DFT results

## Rh(111) (clean surface), surface Rh atom (bonded to 9 Rh, and to Mo of the adsorbate; 0.1 Å above the adsorbate-free surface's top heavy atom; one of 3 alike) beside the adsorbed product of the step MoO2Cl* → MoO2* + Cl* (earlier: MoO2Cl2 dissociates at its bond to Cl), surface coverage 1.01 nm⁻²
r2SCAN on r2SCAN+rVV10 geometries results
remark: the product may have lower forms
initial-state Bader charge of Rh (no core hole): -0.26 e
q_Bader(Rh) with the core hole (hole charge included): -0.34 e
full span of initial-state Rh 3d5/2 XPS shifts within the set of like atoms (highest − lowest): 0.15 eV